Calculated properties

Task: estimate the r²SCAN+rVV10 result for SrAuIn [Pnma].
Answer: density 8.58 g/cc, energy relative to the most stable decomposition products -34 meV/atom, atomization energy per atom 3.54 eV per atom and density of states at the Fermi energy 0.37 per eV per atom

Task: estimate the r²SCAN result for Li5HO2 [Imm2].
Answer: average volume per atom 9.1 Å3/atom

Q: What does r²SCAN give for Ti2WC3 [C2/m] (species: O2)?
A: The −ΔE_rxn for O2 uptake is 8.03 eV per molecule and the first-step O2 uptake by mass is 1.7 %.

Q: What does VASP (PBEsol with hybrid band edges) give for phosphorus-doped ZnTe with a dopant concentration of 10^19.8 cm⁻³, grown at 575 °C and anion share 1?
A: The log₁₀ of the hole density in cm⁻³ is 19.22, the acceptor level above the valence band maximum is 0.0447 eV, the log₁₀ of the concentration of compensating charges in cm⁻³ is 19.36 and the dopant chemical potential relative to saturation is 0.774 eV.